- Ti2TaRuO8 (Immm): MACE-MPA-0 (machine-learned potential) (remark: doubtful: the cell and its end members may not have kept one structure) energy of mixing ΔE$_{mix}$ (reference states: TiRuO$_{4}$ and TiTaO$_{4}$, both in space group Cmmm) -94.66 meV atom⁻¹